Calculations on orthorhombic Cs2GeP2 in Ibam, #72 (-3.6% isotropic strain within the (100) plane) with DFT (PBEsol) yield an E_strained − E_unstrained of 15.44 meV per atom and a ⟨σ_∥⟩ (tension positive) of -2.123 GPa.
With HSE03, we obtain for tetragonal Mg-Sc-Cu compound Mg2Sc2Cu in I4/mmm, #139 a density of electronic states g(E) within roughly 0.2 eV on either side of the Fermi level of 0.477 states/eV per atom.
Calculations on tetragonal Ga4NAs2Sb in I-42m, #121 (under 0.5 GPa) with B1WC yield a calculated direct gap E_g,dir of 1.254 eV.
With vdW-DF-C09, we obtain for tetragonal AgSc2AsSe2 in I-4m2, #119 an E_f of -0.92 eV atom⁻¹.
With PET-MAD-S 1.6 (machine-learned potential), we obtain for pyrite-type cadmium peroxide a lowest ω_opt(Γ) (< 0 if imaginary) of 85.93 cm⁻¹.
Calculations on monoclinic cadmium tantalum niobium nitride (Cd4TaNbN6) in C2, #5 with HSE06 hybrid DFT yield an E_f of -0.22 eV atom⁻¹.
Calculations on monoclinic La2CuAgPt4Zn4 in P2/m, #10 with HSE06 hybrid DFT yield a V/N of 18.2 Å^3/atom.
Calculations on ZrTiPt2Si2 in P-4m2 (-1.5% biaxial strain in the (001) plane) with DFT (PBEsol) (remark: without LO-TO splitting) yield a highest optical phonon frequency at Γ of 345 cm⁻¹.
Calculations on ScRhZn2 in I4/mmm (on the lattice of ScRhCu2) with WC yield a density of electronic states g(E) within roughly 0.2 eV on either side of the Fermi level of 0.266 states/eV per atom and a ⟨v_F⟩ of 7.635 10⁵ m/s.
With PBEsol+DMFT, we obtain for tetragonal Ta-Pd compound Ta2Pd in I4/mcm, #140 a largest long-lived d-shell local moment in the paramagnetic state of 0.000 μB, a largest instantaneous d-shell moment m_inst of 0.892 μB and a mass enhancement m*/m of 1.004.
Calculations on trigonal zirconium vanadium niobium nitride (Zr3V2NbN6) in P3m1, #156 with DFT (PBEsol) yield an elastic stiffness c33 of 455.9 GPa, an elastic stiffness c44 of 205.7 GPa, an isotropic Poisson ratio (VRH) of 0.279, a longitudinal wave velocity of the polycrystalline aggregate of 8.220 km s⁻¹, a v_t (polycrystal) of 4.552 km s⁻¹ and a Debye temperature from elastic constants of 690.7 K.
Calculations on Li2BrClF8 in P-4 with r2SCAN+D3(BJ)-ATM (remark: doubtful: it relaxed to a cell whose proportions differ from the given one's by over 8%) yield a V/N of 14.0 Å^3/atom.
Calculations on face-centered cubic iridium (biaxially strained by +1.6% in the (111) plane, cell otherwise fixed) with MEAM (force field) yield an E_strained − E_unstrained of 19.55 meV per atom and a ⟨σ_∥⟩ (tension positive) of 13.18 GPa.
Calculations on PdAlO2 in P63/mmc with AM05 yield a V/N of 10.3 Å^3/atom.
With r2SCAN meta-GGA, we obtain for cubic W-Ti compound W3Ti in Fm-3m, #225 (at the lattice parameters of W3Mo) an average distance from each atom to its closest neighbor of 2.740 Å and an average distance from the Ti site to its 8 nearest neighbors of 2.740 Å.
Calculations on Nb3TeSe8 in C2/m with rVV10 yield a density of electronic states g(E) within roughly 0.4 eV on either side of the Fermi level of 0.581 states/eV per atom, a G_H of 21.01 GPa, a VRH Young's modulus of 53.81 GPa, a highest Gamma-point phonon wavenumber of the calculated cell of 265.1 cm⁻¹, an isotropic Poisson ratio (VRH) of 0.281 and a longitudinal wave velocity of the polycrystalline aggregate of 3.412 km s⁻¹.